Computed values

BiBr2O2Sm in P4mm, #99 was studied in r²SCAN+rVV10, where its mean electron effective mass equals 0.30 m_e.
Cu2IrZn8 in Immm, #71 was studied in r2SCAN meta-GGA, where its interband ε2 (3 eV) equals 14 and its interband ε2 (5 eV) equals 7.1.
AuPt3Sn4Y2 in P-4m2, #115 was studied in r2SCAN meta-GGA, where its unscreened plasma energy of free electrons equals 5.20 eV, its least unscreened plasma energy over polarisations equals 5.14 eV, its lowest plasmon equals 13.41 eV, its sunlight absorbed by an opaque piece equals 43 %, its daylight through a 10 nm film equals 30 % and its width of hyperbolic range equals 0.00 eV.
IrCu2 in P-3m1 was studied in r2SCAN meta-GGA, where its computed band gap equals 0.00 eV.